Relaxed structures from a DFT study of these cases:
- an N vacancy with added F near the interface of h-BN on monolayer MoS2
- an N vacancy near the interface of h-BN on monolayer MoS2

They can include metastable forms and reference structures, such as a clean host or a free molecule. Learned potentials proposed many of the starting structures, and made any amorphous part.

A periodic cell (B126FMo26N125S52, charge +1, net moment 1 μB), relaxed in r2SCAN+rVV10:
330
Lattice="11.4384 0 0 0 19.8119 0 0 0 16.3476" pbc="T T T"
S 9.35 0.703 1.54
S 6.267 1.466 1.537
S 3.188 2.227 1.535
S 0.112 2.989 1.534
S 8.47 3.752 1.531
S 5.39 4.512 1.53
S 2.31 5.272 1.529
S 10.668 6.037 1.528
S 7.589 6.798 1.528
S 4.512 7.559 1.528
S 1.43 8.322 1.528
S 9.787 9.085 1.527
S 6.711 9.846 1.529
S 3.633 10.61 1.531
S 0.551 11.372 1.532
S 8.907 12.131 1.532
S 5.829 12.894 1.536
S 2.751 13.659 1.542
S 11.108 14.417 1.54
S 8.025 15.178 1.541
S 4.942 15.941 1.547
S 10.227 17.463 1.547
S 7.145 18.226 1.544
S 4.064 18.99 1.544
S 0.99 19.752 1.544
S 1.868 16.703 1.552
Mo 7.588 0.198 3.093
Mo 4.508 0.962 3.091
Mo 1.431 1.725 3.091
Mo 9.79 2.486 3.087
Mo 6.71 3.247 3.085
Mo 3.63 4.007 3.085
Mo 0.551 4.77 3.083
Mo 8.91 5.531 3.082
Mo 5.831 6.291 3.082
Mo 2.751 7.052 3.082
Mo 11.108 7.815 3.081
Mo 8.03 8.576 3.081
Mo 4.953 9.336 3.083
Mo 1.872 10.099 3.084
Mo 10.228 10.86 3.083
Mo 7.15 11.62 3.086
Mo 4.072 12.383 3.09
Mo 0.99 13.144 3.09
Mo 9.346 13.904 3.09
Mo 6.267 14.667 3.095
Mo 3.188 15.431 3.103
Mo 0.107 16.192 3.099
Mo 8.465 16.955 3.099
Mo 5.386 17.721 3.098
Mo 2.308 18.486 3.101
Mo 10.668 19.247 3.097
S 9.348 0.712 4.643
S 6.268 1.474 4.641
S 3.19 2.235 4.641
S 0.11 2.998 4.639
S 8.469 3.758 4.636
S 5.391 4.516 4.636
S 2.31 5.276 4.636
S 10.667 6.039 4.635
S 7.59 6.799 4.635
S 4.512 7.558 4.635
S 1.429 8.32 4.635
S 9.787 9.082 4.635
S 6.711 9.841 4.636
S 3.633 10.602 4.638
S 0.549 11.364 4.638
S 8.907 12.123 4.638
S 5.831 12.885 4.642
S 2.75 13.646 4.644
S 11.106 14.407 4.643
S 8.027 15.17 4.645
S 4.949 15.938 4.648
S 10.229 17.464 4.65
S 7.146 18.232 4.647
S 4.068 18.998 4.647
S 0.989 19.761 4.646
S 1.861 16.705 4.658
B 2.712 0.844 7.928
N 1.605 1.751 7.926
B 1.882 3.181 7.944
B 8.415 10.695 7.948
N 7.324 11.641 7.939
B 10.043 12.573 7.943
B 7.59 13.045 7.943
N 11.41 13.055 7.942
N 8.955 13.525 7.942
B 2.72 13.96 7.922
B 0.237 14.439 7.91
N 4.061 14.469 7.938
N 1.601 14.927 7.886
N 10.59 15.404 7.943
B 2.038 16.22 7.869
N 3.255 16.84 7.922
F 0.78 17.306 7.912
B 3.538 18.261 7.944
B 1.097 18.939 7.928
N 2.437 19.2 7.92
B 5.15 0.337 7.999
N 6.506 0.799 8.034
B 0.239 1.321 7.951
N 4.063 1.277 7.954
B 9.224 1.757 8
B 6.779 2.222 7.992
N 10.587 2.224 7.969
B 4.335 2.704 7.954
N 8.141 2.687 7.987
N 5.694 3.161 7.967
N 3.243 3.635 7.955
B 10.865 3.65 7.959
N 0.79 4.108 7.966
B 8.415 4.11 7.957
B 5.966 4.581 7.963
N 9.777 4.578 7.961
N 7.327 5.047 7.954
B 3.516 5.055 7.991
B 1.065 5.527 8.006
N 4.877 5.519 7.99
N 2.426 5.991 8.033
B 10.052 5.996 7.977
B 7.6 6.463 7.959
N 11.413 6.463 8.02
B 5.149 6.934 8.007
N 8.962 6.933 7.969
N 6.51 7.403 7.981
B 0.248 7.875 8.043
B 9.235 8.345 7.979
B 6.783 8.814 7.975
N 10.596 8.817 8.019
B 4.333 9.282 8.039
N 8.144 9.287 7.961
N 5.692 9.756 7.997
B 10.868 10.224 8.003
N 0.791 10.7 8.032
B 5.965 11.162 7.966
N 9.778 11.171 7.96
B 3.52 11.627 8
B 1.065 12.098 7.979
N 4.875 12.111 7.972
N 2.425 12.576 7.973
B 5.154 13.513 7.953
N 6.508 14 7.963
B 9.196 14.92 7.969
B 6.777 15.404 8.002
B 4.364 15.866 7.952
N 8.139 15.888 8.027
N 5.696 16.36 8.016
B 10.665 16.768 7.972
B 5.96 17.775 8.041
N 4.872 18.723 8.009
B 10.019 19.218 8.03
N 11.39 19.68 7.972
N 8.953 0.329 8.052
B 2.699 7.405 8.062
N 4.059 7.873 8.056
N 1.609 8.345 8.082
B 1.882 9.753 8.061
N 3.242 10.226 8.055
B 8.372 17.301 8.064
N 9.761 17.791 8.05
N 7.315 18.252 8.087
B 7.585 19.672 8.064
N 5.136 0.324 11.248
N 2.685 0.795 11.231
N 0.234 1.267 11.233
B 1.596 1.743 11.248
N 1.05 12.116 11.245
B 2.413 12.584 11.25
N 10.038 12.588 11.246
B 11.399 13.054 11.244
N 5.136 13.532 11.249
N 2.685 14.003 11.226
N 0.234 14.475 11.212
B 4.048 14.472 11.243
B 1.597 14.942 11.219
N 9.222 14.947 11.233
N 6.771 15.419 11.248
B 10.582 15.414 11.226
N 4.319 15.891 11.227
N 1.869 16.362 11.178
B 3.234 16.834 11.221
N 10.856 16.833 11.187
B 0.78 17.305 11.205
N 8.405 17.306 11.237
N 5.954 17.778 11.245
B 9.764 17.779 11.233
N 3.502 18.249 11.214
N 1.051 18.721 11.182
B 4.867 18.723 11.248
B 2.416 19.196 11.223
N 10.039 19.192 11.223
B 11.399 19.669 11.228
B 8.947 0.328 11.255
B 6.498 0.799 11.263
B 4.048 1.271 11.254
N 9.221 1.739 11.252
N 6.77 2.211 11.26
B 10.581 2.214 11.256
N 4.319 2.682 11.257
B 8.131 2.686 11.265
N 1.867 3.153 11.254
B 5.681 3.156 11.266
B 3.229 3.628 11.263
N 10.854 3.625 11.257
B 0.777 4.099 11.263
N 8.403 4.097 11.262
N 5.952 4.569 11.264
B 9.764 4.571 11.265
N 3.501 5.04 11.263
B 7.313 5.042 11.267
N 1.05 5.511 11.263
B 4.863 5.513 11.268
B 2.411 5.984 11.268
N 10.037 5.983 11.263
N 7.586 6.455 11.265
B 11.398 6.456 11.267
N 5.135 6.927 11.266
B 8.947 6.927 11.267
N 2.684 7.398 11.265
B 6.496 7.398 11.269
N 0.232 7.87 11.263
B 4.045 7.87 11.269
B 1.594 8.341 11.268
N 9.22 8.342 11.263
N 6.769 8.814 11.265
B 10.581 8.812 11.266
N 4.318 9.286 11.265
B 8.13 9.284 11.267
N 1.867 9.757 11.261
B 5.679 9.755 11.268
B 3.229 10.226 11.266
N 10.854 10.229 11.258
B 0.777 10.697 11.261
N 8.403 10.701 11.261
N 5.952 11.173 11.262
B 9.765 11.169 11.261
N 3.501 11.645 11.255
B 7.314 11.642 11.264
B 4.863 12.113 11.261
N 7.587 13.06 11.254
B 8.948 13.527 11.253
B 6.498 14.001 11.258
B 8.132 15.889 11.251
B 5.683 16.362 11.251
B 7.315 18.251 11.258
N 7.588 19.665 11.251
N 1.589 8.341 14.444
N 7.308 18.246 14.434
B 5.13 0.321 14.511
N 8.941 0.321 14.462
N 6.491 0.792 14.483
B 0.226 1.266 14.547
N 4.04 1.264 14.548
B 9.213 1.737 14.515
B 6.763 2.208 14.527
N 10.575 2.208 14.54
N 8.124 2.679 14.529
B 3.495 5.041 14.533
B 1.045 5.512 14.517
N 4.856 5.512 14.535
N 2.406 5.983 14.492
B 10.033 5.983 14.543
N 11.394 6.454 14.501
B 5.128 6.927 14.522
B 2.678 7.398 14.468
N 6.49 7.398 14.545
B 0.228 7.869 14.482
N 4.039 7.87 14.474
B 9.216 8.341 14.544
N 10.577 8.812 14.503
B 4.311 9.284 14.493
B 1.861 9.755 14.465
N 5.673 9.756 14.532
N 3.222 10.227 14.472
B 10.849 10.226 14.515
N 0.772 10.698 14.484
B 3.494 11.641 14.516
B 1.044 12.112 14.519
N 4.856 12.114 14.544
N 2.405 12.585 14.521
N 11.393 13.057 14.537
B 2.678 14 14.544
N 6.491 14.002 14.546
B 0.226 14.472 14.538
N 4.04 14.473 14.541
N 1.588 14.945 14.539
B 9.213 14.945 14.519
B 6.763 15.416 14.509
N 10.575 15.417 14.509
B 4.313 15.887 14.527
N 8.125 15.889 14.478
B 1.861 16.36 14.536
N 5.674 16.36 14.489
N 3.223 16.831 14.525
B 10.847 16.832 14.496
N 0.771 17.304 14.51
B 8.396 17.303 14.455
B 5.947 17.775 14.473
N 9.758 17.775 14.451
B 3.496 18.247 14.525
B 1.043 18.719 14.528
N 4.857 18.718 14.49
N 2.405 19.189 14.539
B 10.03 19.191 14.477
B 7.58 19.662 14.46
N 11.392 19.662 14.509
B 2.678 0.794 14.561
N 1.588 1.737 14.57
B 4.312 2.681 14.561
B 1.861 3.154 14.568
N 5.674 3.151 14.551
N 3.223 3.625 14.562
B 10.848 3.625 14.556
N 0.772 4.096 14.551
B 8.397 4.096 14.56
B 5.946 4.568 14.559
N 9.759 4.567 14.556
N 7.308 5.039 14.567
B 7.58 6.455 14.564
N 8.943 6.926 14.552
B 6.763 8.813 14.553
N 8.125 9.284 14.563
B 8.398 10.698 14.573
B 5.945 11.17 14.558
N 9.76 11.17 14.553
N 7.307 11.643 14.581
B 10.031 12.585 14.555
B 7.58 13.057 14.568
B 5.129 13.528 14.552
N 8.942 13.53 14.553

A periodic cell (B126FMo26N125S52, charge +1, net moment 1 μB), relaxed in r2SCAN+rVV10:
330
Lattice="11.4384 0 0 0 19.8119 0 0 0 16.3476" pbc="T T T"
S 2.259 0.043 1.545
S 10.621 0.804 1.536
S 7.536 1.568 1.53
S 4.456 2.332 1.532
S 1.381 3.095 1.531
S 9.739 3.856 1.528
S 6.656 4.62 1.529
S 3.577 5.385 1.531
S 0.501 6.146 1.531
S 8.86 6.909 1.532
S 5.777 7.672 1.534
S 2.699 8.434 1.537
S 11.062 9.196 1.539
S 7.982 9.958 1.541
S 4.899 10.718 1.543
S 1.82 11.479 1.549
S 7.1 13 1.549
S 6.216 16.042 1.55
S 8.419 18.328 1.542
S 5.335 19.092 1.541
S 10.182 12.242 1.551
S 4.017 13.76 1.555
S 0.941 14.524 1.562
S 9.301 15.284 1.555
S 3.137 16.805 1.558
S 0.062 17.567 1.558
Mo 8.856 0.303 3.086
Mo 5.778 1.065 3.086
Mo 2.699 1.828 3.088
Mo 11.058 2.59 3.082
Mo 7.978 3.35 3.08
Mo 4.898 4.113 3.083
Mo 1.819 4.875 3.083
Mo 10.18 5.636 3.082
Mo 7.099 6.398 3.084
Mo 4.019 7.161 3.087
Mo 0.941 7.921 3.089
Mo 9.302 8.683 3.091
Mo 6.22 9.445 3.093
Mo 3.14 10.205 3.096
Mo 0.062 10.966 3.1
Mo 8.422 11.729 3.1
Mo 5.34 12.489 3.102
Mo 2.26 13.25 3.111
Mo 10.621 14.014 3.112
Mo 7.539 14.776 3.103
Mo 4.46 15.538 3.11
Mo 1.382 16.3 3.119
Mo 9.737 17.065 3.106
Mo 6.658 17.827 3.095
Mo 3.58 18.589 3.103
Mo 0.499 19.354 3.101
S 2.261 0.057 4.649
S 10.612 0.82 4.638
S 7.537 1.576 4.634
S 4.459 2.338 4.637
S 1.378 3.1 4.635
S 9.737 3.858 4.633
S 6.658 4.618 4.635
S 3.577 5.381 4.637
S 0.5 6.141 4.637
S 8.86 6.902 4.639
S 5.778 7.665 4.641
S 2.699 8.424 4.643
S 11.061 9.185 4.646
S 7.981 9.948 4.647
S 4.9 10.708 4.649
S 8.413 18.344 4.643
S 5.343 19.104 4.645
S 1.821 11.465 4.654
S 10.179 12.231 4.656
S 7.101 12.995 4.652
S 4.024 13.755 4.66
S 0.941 14.518 4.673
S 9.295 15.285 4.658
S 6.223 16.05 4.651
S 3.145 16.814 4.669
S 0.056 17.579 4.667
N 8.52 0.312 7.88
N 6.067 0.771 7.921
B 11.247 1.291 7.915
N 1.177 1.715 7.941
B 8.795 1.738 7.915
N 10.159 2.205 7.927
B 1.456 3.145 7.936
B 1.471 9.737 7.931
N 2.834 10.208 7.921
N 0.383 10.687 7.948
B 3.113 11.615 7.923
N 4.472 12.092 7.937
B 7.195 13.035 7.933
N 6.105 13.98 7.932
B 6.368 15.387 7.913
N 7.733 15.871 7.914
B 7.954 17.285 7.889
N 9.329 17.774 7.896
N 6.884 18.23 7.898
B 9.592 19.2 7.879
B 7.153 19.65 7.89
N 10.962 19.666 7.912
B 4.707 0.295 7.956
B 2.268 0.782 7.983
N 3.621 1.237 7.975
B 6.347 2.194 7.951
B 3.902 2.665 7.962
N 7.71 2.667 7.965
N 5.263 3.132 7.985
N 2.817 3.605 7.957
B 10.439 3.627 7.96
N 0.366 4.081 7.953
B 7.989 4.087 8.016
B 5.543 4.553 8.021
N 9.352 4.558 8.02
B 3.095 5.026 7.973
B 0.644 5.501 7.967
N 4.456 5.493 8.02
N 2.007 5.967 7.965
B 9.63 5.974 8.036
N 10.993 6.441 8.005
B 4.735 6.91 8.025
B 2.284 7.382 7.961
N 3.647 7.851 7.985
B 11.27 7.855 7.986
N 1.194 8.326 7.951
B 8.821 8.327 8.045
B 6.374 8.794 8.034
N 10.182 8.801 8.01
B 3.924 9.263 7.959
N 7.735 9.272 8.041
N 5.285 9.737 7.987
B 10.459 10.211 7.973
B 8.012 10.682 7.986
B 5.562 11.146 7.951
N 9.375 11.164 7.974
N 6.923 11.627 7.959
B 0.659 12.093 7.976
N 2.021 12.565 7.961
B 9.652 12.572 7.969
N 11.018 13.059 8.027
B 4.749 13.496 7.959
N 8.562 13.521 7.959
B 8.818 14.922 7.962
N 5.278 16.335 7.96
B 10.306 16.797 7.972
F 0.263 17.376 8.011
B 5.528 17.75 7.956
N 4.428 18.682 8.017
B 0.63 18.844 7.983
N 6.904 5.024 8.062
B 7.182 6.44 8.075
N 8.543 6.914 8.079
N 6.096 7.382 8.069
B 2.308 13.95 8.109
N 3.659 14.442 8.075
N 10.21 15.416 8.067
B 3.943 15.847 8.109
N 1.983 19.139 8.079
B 11.307 14.45 8.183
B 3.092 18.192 8.186
N 1.228 14.891 8.428
N 2.861 16.783 8.428
B 1.779 16.064 9.028
N 1.506 16.305 10.613
B 0.372 17.288 10.96
B 1.206 14.854 11.067
B 2.899 16.81 11.063
N 10.483 16.794 11.073
N 0.67 18.671 11.073
B 8.564 0.29 11.237
N 2.301 0.749 11.223
N 11.29 1.222 11.221
B 1.212 1.702 11.237
N 8.838 1.697 11.243
B 10.198 2.174 11.246
N 2.302 13.968 11.228
B 3.673 14.429 11.249
N 11.294 14.439 11.193
N 8.845 14.91 11.236
B 10.196 15.374 11.171
N 3.936 15.853 11.222
N 8.028 17.267 11.235
B 9.38 17.744 11.186
N 3.119 18.205 11.187
B 2.035 19.16 11.165
N 9.658 19.151 11.186
B 11.012 19.631 11.181
N 4.754 0.281 11.273
B 6.117 0.76 11.272
B 3.666 1.23 11.263
N 6.387 2.169 11.264
N 3.934 2.638 11.265
B 7.747 2.646 11.26
N 1.484 3.109 11.252
B 5.297 3.116 11.27
B 2.846 3.586 11.264
N 10.471 3.582 11.253
B 0.394 4.058 11.259
N 8.02 4.056 11.26
N 5.568 4.527 11.266
B 9.381 4.53 11.262
N 3.117 4.997 11.265
B 6.929 5.001 11.268
N 0.666 5.469 11.262
B 4.479 5.472 11.27
B 2.027 5.943 11.268
N 9.654 5.942 11.264
N 7.202 6.415 11.268
B 11.015 6.414 11.268
N 4.751 6.886 11.27
B 8.564 6.886 11.271
N 2.3 7.357 11.271
B 6.113 7.358 11.273
B 3.662 7.829 11.275
N 11.288 7.83 11.273
B 1.211 8.299 11.278
N 8.837 8.302 11.274
N 6.386 8.775 11.275
B 10.198 8.77 11.28
N 3.935 9.246 11.28
B 7.747 9.244 11.28
N 1.484 9.717 11.286
B 5.297 9.715 11.283
B 2.846 10.184 11.292
N 10.472 10.189 11.287
B 0.394 10.654 11.293
N 8.021 10.663 11.283
N 5.57 11.135 11.285
B 9.382 11.128 11.292
N 3.119 11.607 11.298
B 6.933 11.602 11.288
N 0.669 12.077 11.29
B 4.482 12.072 11.293
B 2.029 12.536 11.291
N 9.658 12.55 11.289
N 7.207 13.023 11.284
B 11.016 13.008 11.28
N 4.754 13.495 11.284
B 8.568 13.488 11.278
B 6.12 13.962 11.288
N 6.391 15.381 11.281
B 7.752 15.852 11.258
B 5.31 16.326 11.279
N 5.574 17.738 11.272
B 6.938 18.214 11.264
B 4.493 18.686 11.268
N 7.207 19.624 11.253
N 1.207 14.908 14.419
B 1.479 16.322 14.406
N 2.84 16.794 14.398
N 0.389 17.265 14.383
B 3.113 18.21 14.447
B 0.662 18.682 14.437
N 2.023 19.152 14.436
B 4.747 0.286 14.537
N 8.561 0.284 14.55
B 2.296 0.757 14.508
N 3.657 1.227 14.531
B 11.284 1.23 14.522
N 1.207 1.699 14.525
B 8.833 1.702 14.546
B 6.382 2.174 14.548
N 10.195 2.172 14.533
N 7.744 2.645 14.528
N 5.293 3.116 14.532
B 10.467 3.59 14.531
N 0.39 4.059 14.546
B 8.016 4.061 14.496
B 5.567 4.532 14.506
N 9.378 4.532 14.49
N 6.928 5.003 14.465
N 4.477 5.474 14.513
B 9.65 5.947 14.491
B 7.2 6.418 14.462
N 11.011 6.418 14.523
B 4.75 6.889 14.514
N 8.561 6.89 14.457
N 6.11 7.36 14.472
B 8.832 8.303 14.5
B 6.382 8.774 14.51
N 10.194 8.776 14.534
N 7.743 9.247 14.506
N 5.293 9.718 14.547
N 2.025 12.551 14.535
N 11.012 13.023 14.525
B 4.747 13.492 14.544
B 2.297 13.963 14.483
N 3.658 14.437 14.475
B 11.284 14.435 14.476
B 8.833 14.907 14.533
B 6.38 15.379 14.543
N 10.195 15.379 14.464
B 3.93 15.851 14.463
N 7.743 15.851 14.537
N 5.29 16.323 14.497
B 10.466 16.794 14.452
B 8.015 17.266 14.536
B 5.563 17.738 14.522
N 9.378 17.737 14.49
N 6.925 18.209 14.548
N 4.473 18.681 14.492
B 9.649 19.154 14.514
N 11.011 19.624 14.476
N 6.109 0.756 14.56
B 3.932 2.645 14.55
B 1.48 3.117 14.556
N 2.842 3.587 14.555
B 3.115 5.004 14.552
B 0.663 5.476 14.552
N 2.025 5.946 14.561
B 2.298 7.361 14.573
N 3.66 7.832 14.553
B 11.283 7.833 14.552
N 1.207 8.304 14.584
B 3.932 9.246 14.572
B 1.48 9.719 14.597
N 2.842 10.191 14.595
B 10.466 10.19 14.569
N 0.39 10.664 14.586
B 8.015 10.66 14.555
B 5.565 11.132 14.571
N 9.377 11.134 14.564
B 3.114 11.605 14.575
N 6.926 11.606 14.57
B 0.663 12.077 14.558
N 4.475 12.079 14.566
B 9.65 12.548 14.562
B 7.198 13.02 14.577
N 8.561 13.493 14.559
N 6.108 13.965 14.555
B 7.198 19.626 14.563

A periodic cell (B126FMo26N125S52), relaxed in r2SCAN+rVV10:
330
Lattice="11.4384 0 0 0 19.8119 0 0 0 16.3476" pbc="T T T"
S 5.414 0.232 1.51
S 2.351 0.998 1.5
S 10.69 1.765 1.499
S 7.612 2.518 1.517
S 4.538 3.279 1.521
S 1.461 4.04 1.519
S 9.815 4.803 1.522
S 6.736 5.559 1.526
S 3.658 6.315 1.525
S 0.577 7.077 1.524
S 8.936 7.84 1.524
S 5.858 8.595 1.522
S 2.777 9.351 1.516
S 11.133 10.117 1.514
S 8.057 10.879 1.512
S 4.981 11.637 1.504
S 1.897 12.393 1.49
S 10.253 13.166 1.493
S 7.176 13.922 1.484
S 4.111 14.701 1.483
S 1.02 15.462 1.476
S 9.373 16.223 1.475
S 6.286 16.998 1.486
S 3.219 17.757 1.495
S 0.14 18.517 1.48
S 8.49 19.28 1.496
Mo 0.581 0.489 3.034
Mo 5.419 13.426 3.047
Mo 2.346 14.183 3.023
Mo 10.696 14.951 3.033
Mo 7.602 15.711 3.022
Mo 4.535 16.479 3.046
Mo 1.458 17.241 3.038
Mo 9.815 18.005 3.036
Mo 8.936 1.24 3.061
Mo 5.855 2.002 3.074
Mo 2.779 2.766 3.071
Mo 11.137 3.529 3.07
Mo 8.057 4.289 3.079
Mo 4.977 5.049 3.082
Mo 1.898 5.811 3.081
Mo 10.257 6.574 3.081
Mo 7.178 7.334 3.082
Mo 4.098 8.093 3.079
Mo 1.017 8.856 3.075
Mo 9.376 9.62 3.075
Mo 6.298 10.379 3.07
Mo 3.218 11.138 3.06
Mo 0.137 11.905 3.056
Mo 8.497 12.667 3.054
Mo 6.735 18.764 3.055
Mo 3.655 19.527 3.06
S 5.414 0.214 4.621
S 2.329 0.98 4.614
S 10.702 1.74 4.613
S 7.619 2.503 4.628
S 4.534 3.268 4.634
S 1.458 4.029 4.631
S 9.821 4.794 4.634
S 6.738 5.557 4.638
S 3.657 6.318 4.638
S 0.579 7.082 4.636
S 8.938 7.847 4.636
S 5.858 8.607 4.633
S 2.778 9.369 4.628
S 11.136 10.136 4.626
S 8.057 10.899 4.623
S 4.978 11.658 4.615
S 1.9 12.423 4.604
S 10.257 13.186 4.606
S 7.175 13.945 4.6
S 4.095 14.698 4.597
S 1.04 15.439 4.566
S 9.344 16.213 4.558
S 6.296 16.977 4.601
S 3.209 17.741 4.61
S 0.144 18.539 4.569
S 8.501 19.262 4.609
F 11.142 16.746 6.529
B 10.269 16.448 7.522
B 3.095 4.712 7.947
N 2.003 5.658 7.937
N 10.115 15.085 7.899
N 9.324 17.432 7.918
B 4.756 0.01 8.046
N 3.657 0.94 8.027
B 3.925 2.355 7.998
B 1.467 2.807 8.003
N 5.289 2.826 8.013
N 2.827 3.291 7.967
B 10.464 3.26 8.04
N 0.379 3.753 7.993
B 8.011 3.76 8.044
B 5.553 4.243 7.99
N 9.374 4.219 8.03
N 6.917 4.708 8.008
B 0.643 5.177 7.96
N 4.457 5.187 7.952
B 9.634 5.644 7.984
B 7.179 6.128 7.975
N 10.992 6.126 7.961
B 4.72 6.609 7.954
N 8.542 6.596 7.968
B 2.267 7.082 7.956
N 6.085 7.076 7.957
B 11.257 7.549 7.966
N 3.627 7.559 7.963
N 1.178 8.031 7.978
B 8.806 8.018 7.958
B 6.347 8.497 7.964
N 10.167 8.497 7.967
B 3.887 8.982 7.999
N 7.712 8.965 7.957
N 5.251 9.444 7.992
B 1.44 9.454 8.024
N 2.796 9.937 8.042
B 10.433 9.918 7.999
N 0.353 10.404 8.046
B 7.977 10.384 7.977
B 5.512 10.861 8.013
N 9.341 10.862 7.993
N 6.877 11.323 7.995
B 9.61 12.281 8.021
B 7.14 12.736 8.01
N 8.502 13.203 8.02
N 6.049 13.683 8.018
B 11.234 14.204 8.047
B 8.763 14.611 7.986
B 6.326 15.094 8.011
N 7.684 15.56 7.981
N 5.251 16.048 8.041
B 7.967 16.97 8.01
B 2.297 0.459 8.078
N 6.118 0.472 8.058
B 11.298 0.853 8.114
N 1.201 1.382 8.065
B 8.839 1.387 8.103
N 10.209 1.827 8.092
B 6.385 1.885 8.054
N 7.75 2.342 8.085
B 3.053 11.364 8.073
B 0.617 11.829 8.083
N 4.42 11.812 8.057
N 1.965 12.332 8.11
N 10.97 12.777 8.067
B 4.684 13.226 8.059
B 2.217 13.773 8.139
N 3.597 14.185 8.108
B 3.888 15.588 8.103
B 5.55 17.456 8.055
B 3.142 17.947 8.137
N 6.905 17.924 8.066
N 4.484 18.411 8.062
B 9.658 18.82 8.061
B 7.202 19.333 8.072
N 8.574 19.782 8.1
N 1.126 14.775 8.181
N 2.82 16.55 8.18
N 2.037 18.854 8.167
N 11.055 19.203 8.171
B 1.421 16.245 8.274
B 0.748 18.231 8.266
N 4.724 0.003 11.303
B 8.537 0.002 11.289
N 2.273 0.475 11.32
B 6.086 0.474 11.289
B 3.635 0.946 11.304
N 11.261 0.946 11.304
B 1.184 1.418 11.306
N 8.809 1.417 11.281
N 6.358 1.889 11.275
B 10.171 1.889 11.286
N 3.907 2.361 11.284
B 7.72 2.361 11.273
N 1.456 2.833 11.286
B 5.269 2.833 11.273
B 2.817 3.305 11.279
N 10.443 3.305 11.274
B 0.366 3.776 11.275
N 7.992 3.776 11.263
N 5.541 4.248 11.262
B 9.354 4.248 11.264
N 3.09 4.72 11.265
B 6.903 4.72 11.259
N 0.638 5.191 11.263
B 4.451 5.191 11.26
B 2 5.663 11.261
N 9.626 5.663 11.258
N 7.175 6.135 11.254
B 10.987 6.135 11.259
N 4.723 6.606 11.255
B 8.536 6.607 11.255
N 2.272 7.078 11.256
B 6.085 7.078 11.254
B 3.634 7.55 11.255
N 11.26 7.55 11.257
B 1.183 8.022 11.257
N 8.808 8.022 11.255
N 6.357 8.493 11.254
B 10.17 8.493 11.258
N 3.906 8.965 11.256
B 7.719 8.965 11.257
N 1.455 9.437 11.26
B 5.268 9.437 11.258
B 2.817 9.908 11.262
N 10.442 9.908 11.263
B 0.365 10.38 11.266
N 7.991 10.38 11.262
N 5.54 10.852 11.264
B 9.353 10.852 11.267
N 3.089 11.323 11.271
B 6.902 11.323 11.267
N 0.638 11.795 11.277
B 4.451 11.795 11.274
B 2 12.267 11.283
N 9.625 12.267 11.274
N 7.174 12.739 11.274
B 10.987 12.739 11.282
N 4.724 13.211 11.286
B 8.536 13.21 11.275
N 2.272 13.682 11.301
B 6.085 13.682 11.284
B 3.634 14.154 11.304
N 11.26 14.154 11.295
B 1.183 14.625 11.31
N 8.809 14.626 11.277
N 6.358 15.097 11.29
B 10.171 15.098 11.289
N 3.907 15.569 11.32
B 7.72 15.569 11.284
N 1.457 16.041 11.332
B 5.269 16.041 11.307
B 2.818 16.512 11.334
N 10.444 16.512 11.3
B 0.366 16.984 11.321
N 7.993 16.984 11.284
N 5.541 17.456 11.307
B 9.355 17.455 11.293
N 3.091 17.928 11.336
B 6.903 17.928 11.293
N 0.64 18.4 11.334
B 4.452 18.4 11.318
B 2.001 18.872 11.335
N 9.627 18.87 11.298
N 7.175 19.343 11.288
B 10.988 19.343 11.313
N 7.718 2.36 14.449
N 1.999 12.265 14.443
B 4.724 0.001 14.542
N 8.536 0.002 14.475
N 6.085 0.473 14.495
B 11.258 0.946 14.519
B 8.807 1.417 14.46
B 6.358 1.888 14.481
N 10.169 1.889 14.475
N 5.268 2.831 14.514
B 10.441 3.303 14.502
N 0.363 3.775 14.547
B 7.99 3.774 14.477
B 5.54 4.246 14.528
N 9.351 4.246 14.491
N 6.901 4.717 14.505
B 9.624 5.661 14.53
B 7.173 6.132 14.535
N 8.535 6.604 14.542
N 3.633 7.55 14.549
B 11.259 7.549 14.549
N 1.183 8.021 14.536
B 6.356 8.493 14.546
N 10.17 8.492 14.547
B 3.905 8.965 14.511
B 1.455 9.436 14.494
N 5.267 9.437 14.517
N 2.816 9.908 14.47
B 10.443 9.907 14.526
N 0.366 10.379 14.485
B 7.991 10.379 14.55
B 5.538 10.851 14.507
N 9.353 10.85 14.541
B 3.088 11.323 14.454
N 6.9 11.323 14.537
B 0.638 11.794 14.473
N 4.449 11.794 14.469
B 9.626 12.265 14.538
B 7.173 12.737 14.55
N 10.987 12.736 14.505
B 4.721 13.209 14.498
B 2.271 13.68 14.477
N 6.083 13.681 14.541
N 3.632 14.152 14.494
B 11.259 14.151 14.526
N 1.182 14.623 14.509
B 3.905 15.566 14.541
B 1.454 16.038 14.549
N 6.902 17.927 14.542
B 9.624 18.871 14.518
B 7.175 19.342 14.501
N 10.986 19.343 14.529
B 2.271 0.473 14.569
N 3.634 0.944 14.558
N 1.181 1.417 14.554
B 3.907 2.359 14.552
B 1.454 2.832 14.562
N 2.816 3.303 14.578
B 3.089 4.718 14.58
B 0.637 5.19 14.565
N 4.451 5.189 14.566
N 1.999 5.662 14.585
N 10.986 6.133 14.555
B 4.723 6.605 14.558
B 2.272 7.078 14.558
N 6.084 7.077 14.552
B 8.808 8.02 14.555
N 7.718 8.964 14.558
N 8.535 13.208 14.566
B 8.808 14.624 14.575
B 6.356 15.095 14.565
N 10.17 15.095 14.566
N 7.718 15.568 14.585
N 5.266 16.039 14.563
N 2.816 16.51 14.562
B 10.442 16.511 14.565
N 0.365 16.983 14.566
B 7.991 16.984 14.562
B 5.54 17.455 14.56
N 9.353 17.456 14.553
B 3.089 17.926 14.576
B 0.637 18.398 14.564
N 4.451 18.398 14.566
N 1.999 18.87 14.581
